Crystal, Symmetry, System, Method, Remark, ⁹¹Zr hyperfine interaction tensor eigenvalue closest to zero [MHz], Intermediate-magnitude principal value of the ⁹¹Zr hyperfine tensor [MHz], A(⁹¹Zr) principal value (largest in magnitude) [MHz]
ordered Hf0.5Zr0.5O2, Pc, "complex of tantalum incorporated on the hafnium sublattice and scandium incorporated on the hafnium sublattice (TaHf–ScHf), polar orthorhombic phase, Hf and Zr in alternate (001) planes, charge +1, spin 1/2, about C1 symmetry, nucleus: Zr with 7 O at 2.02 to 2.27 Å, 2.27 Å from the atom with the most spin", HSE06 hybrid DFT, the isotropic part is numerically unsure by about 3 MHz; the isotropic part lacks core polarization, 7.03, 7.67, 8.40
monoclinic zirconium(IV) oxide, -, "complex of tantalum incorporated on the zirconium sublattice and strontium incorporated on the zirconium sublattice (TaZr–SrZr), charge 0, spin 1/2, about C1 symmetry, nucleus: Zr with 7 O at 2.04 to 2.24 Å, 3.13 Å from the atom with the most spin", HSE06 hybrid DFT, this charge is never the stable one; the isotropic part is numerically unsure by about 3 MHz; the isotropic part lacks core polarization, 4.13, 4.16, 4.69
alpha-quartz SiO2, P3221, "Zr on Si's site next to interstitial Cu, charge +2, spin 1/2, about C1 symmetry, nucleus: Zr with 4 O at 1.88 to 2.06 Å, part of the defect, 3.0 Å from the atom with the most spin", HSE06 hybrid DFT, hardly checked against measurements for such a metal; the isotropic part is numerically unsure by about 3 MHz; the isotropic part lacks core polarization, 3.43, 4.24, 4.91